DFT results

## Cd1 Pb1 Se4 Zn2 (I-4, #82)
vdW-DF2 results
hole effective mass (harmonic mean over directions): 0.711 m₀

## Bi2Sb4S4Te5 (Cm), sheet, 2 layers
r²SCAN+D3(BJ) results
hole effective mass (harmonic mean over directions): 3.493 m₀

## As3 Cd2 P1 Si2 (C2, #5)
DFT (r2SCAN) results
hole effective mass (harmonic mean over directions): 0.195 m₀
Hill-averaged shear modulus G_H: 36.66 GPa
Young's modulus (Voigt–Reuss–Hill average): 94.02 GPa
Poisson's ratio (Voigt–Reuss–Hill average): 0.282
polycrystalline longitudinal sound velocity: 5.025 km/s
S-wave velocity of the polycrystalline material: 2.766 km/s

## AlOCl (Pca21), sheet, 1 layer
HSE12s results
remark: doubtful
hole effective mass (harmonic mean over directions): 1.454 m₀

## Ag1 Al2 Au1 O4 (P-6m2, #187)
DFT (r2SCAN) results
hole effective mass (harmonic mean over directions): 0.482 m₀

## Hg1 Li1 Te2 Tl1 (C2/m, #12)
N12 results
hole effective mass (harmonic mean over directions): 0.500 m₀

## As1 B5 P2 Sb2 (C2, #5)
DFT (PBEsol) results
hole effective mass (harmonic mean over directions): 0.275 m₀
Hill-averaged shear modulus G_H: 120.0 GPa
Young's modulus (Voigt–Reuss–Hill average): 277.7 GPa
Poisson's ratio (Voigt–Reuss–Hill average): 0.157
H_V (empirical estimate): 18.11 GPa

## CsK2Br3 (Immm)
DFT (PBEsol) results
remark: doubtful
hole effective mass (harmonic mean over directions): 1.323 m₀